K8Ag8Mg8HfSn7O32 (space group P1) by r2SCAN+rVV10 → shear modulus 42 GPa, modulus of elasticity in tension 113 GPa
KCa5Sb3 (space group P4/nmm) by r2SCAN+rVV10 → incompressibility 30 GPa
ZrSn3O8 (space group Pmmm), (010) surface by r2SCAN → surface energy γ 1.28 J/m^2
MnCo$_3$ (space group Fm$\bar{3}$m, No. 225) by r2SCAN → shear modulus 103 GPa, modulus of elasticity in tension 260 GPa
Ca$_2$VSbO$_6$ (space group Cmc2$_1$, No. 36) by r2SCAN → ρ 3.92 g/cm³, energy relative to the most stable decomposition products -6 meV/atom, cohesive energy (E$_{coh}$) 5.56 eV atom⁻¹
BeP$_2$ (space group C2/c, No. 15) by r2SCAN → shear modulus 78 GPa, modulus of elasticity in tension 183 GPa
Al5As3S3 (space group Pc) by HSE06 → calculated E$_g$^dir 2.47 eV
Cu15Al16RhTe16S16 (space group P1) by B3LYP → calculated bandgap 2.17 eV
Ba$_2$PtI$_2$ (space group R$\bar{3}$m, No. 166) by optB86b-vdW → ρ 5.76 g/cm³, energy relative to the most stable decomposition products 166 meV/atom
Ti3TaO3N (space group P-62m), (21-30) surface by r2SCAN (remark: perhaps lowered by a distortion) → surface energy γ 1.97 J/m^2
Sr$_{13}$Nb$_4$O$_{23}$ (space group C2, No. 5) by r2SCAN → calculated bandgap 3.00 eV
Cs$_2$AgBiCl$_6$ double perovskite (space group Fm$\bar{3}$m, No. 225) by HSEsol → net magnetic moment μ 0.00 μB per atom